First-principles data

- Mg₄GaSn₅ [P4/mmm], (101) slab, 9.9 Å slab: HSE (remark: doubtful) D(E) averaged from about 0.2 eV below to about 0.2 eV above EF 0.382 states/eV per atom
- BaTaRuAs₂ [I4̄m2], gallium dopant on an arsenic site, substituted fraction x = 1/10: r2SCAN+SOC D(E) averaged from about 0.4 eV below to about 0.4 eV above EF 0.442 states/eV per atom